When Ga2AlP3 (space group P3m1) is calculated with GFN1-xTB (tight binding), the volume is 22.1 Å³/atom.